Within GGA-PBEsol, the tetragonal W$_2$Mo(001) surface (I4/mmm) (4.7 Å film) is found to have a surface energy γ of 4.52 J/m2.